## tetragonal GaZnCo2 (I4/mmm)
r2SCAN meta-GGA results
mean interband ε″ (800–2500 nm): 28

## tetragonal GaAg4Mg (P4/mmm)
r2SCAN meta-GGA results
mean interband ε″ (800–2500 nm): 29